[r2SCAN+D3(BJ)] AsNbO4 (P-1), sheet, 1 layer: electron effective mass = 1.93 m_e
[r2SCAN meta-GGA] Rb2PdO2 (Cmc21): electron effective mass = 2.38 m_e
[DFT-LDA] Cl6Cu2Te (R-3): electron effective mass = 0.79 m_e
[DFT (PBEsol)] HfGeO4 (P-421m): electron effective mass = 0.41 m_e
[r2SCAN+D3(BJ)] ZrF4 (Ccce) (remark: doubtful): electron effective mass = 3.48 m_e
[DFT-LDA] Al4As3InP2 (Cm) (remark: doubtful): electron effective mass = 0.34 m_e
[LAK] K2AuBr5 (potassium gold bromide) (I4mm) (remark: doubtful): electron effective mass = 0.63 m_e
[DFT (PBEsol)] Ga2Hf3Ni4Sb2Zr (C2) (remark: doubtful): electron effective mass = 0.53 m_e
[r2SCAN+D3(BJ)] As3In4K4P (P1) (remark: doubtful): electron effective mass = 0.21 m_e
[DFT (PBEsol)] Au2Cu2Al3InTe8 (C2): electron effective mass = 0.05 m_e
[DFT (PBEsol)] Cd3PbS2Se2 (Cm): electron effective mass = 0.29 m_e
[TASK] Ge2PtSe2Te2 (C2/m): electron effective mass = 0.18 m_e
[HISS] TaIrZn2 intermetallic (F-43m): electron effective mass = 0.72 m_e
[WC] BeHg3S4 (beryllium mercury sulfide) (I-42m): electron effective mass = 0.06 m_e
[r2SCAN meta-GGA] Br4HK5 (I4/mmm): electron effective mass = 0.44 m_e
[r2SCAN meta-GGA] KYTe4 (potassium yttrium telluride) (P4/nbm): electron effective mass = 0.50 m_e
[DFT (PBEsol)] RaPbTeO6 (P312): electron effective mass = 0.39 m_e
[r2SCAN meta-GGA] RuAlGa (Fdd2) (remark: doubtful: the gap is so narrow that the bands may be inverted): electron effective mass = 1.73 m_e
[r2SCAN+D3(BJ)] HfS4Se2Sn2 (C2/m): electron effective mass = 0.81 m_e
[r2SCAN+D3(BJ)-ATM] ZrPt4S5Se5 (Cm), sheet, 1 layer: electron effective mass = 0.58 m_e
[HSEsol] In2S3 (diindium trisulfide) (Cmc2_1), freestanding sheet, 2-layer-thick film: electron effective mass = 0.21 m_e
[HISS+SOC] AuRhO2 (gold rhodium oxide) (P6_3/mmc): electron effective mass = 0.65 m_e
[rev-vdW-DF2] Ba4BrCd4Cl3P4 (R3m): electron effective mass = 0.17 m_e
[r2SCAN+D3(BJ)] I2O2Sr2Zn (I4/mmm), freestanding sheet, 2-layer-thick film: electron effective mass = 0.39 m_e